Calculations on the BO adsorbate on Rh(211) with rev-vdW-DF2 yield a shortest adsorbate-to-substrate B–Rh bond distance of 2.13 Å, a shortest adsorbate-to-substrate O–Rh bond distance of 2.21 Å and a length of the B–O bond in the adsorbed state of 1.33 Å.